With DFT (PBEsol), we obtain for cubic intermetallic ScTiCo4 in F-43m a formation energy from the elements of -0.3 eV atom⁻¹.